Simulation summary

thallium(III) chloride (C2/m, No. 12) | rev-vdW-DF2 | theoretical direct gap Eg^dir: 1.95 eV
BaSb2O4 (P21, No. 4) | r²SCAN | theoretical direct gap Eg^dir: 3.48 eV
Cs2TlInCl6 (Fm-3m) | HSE | theoretical direct gap Eg^dir: 3.96 eV
dicalcium magnesium disilicate (P-1, No. 2) | HSE | theoretical direct gap Eg^dir: 6.79 eV | density: 3.15 g/cm³; vs measured: Ca2MgSi2O7 (akermanite, P-421m): density = 2.94 g/cm³ (from specific gravity)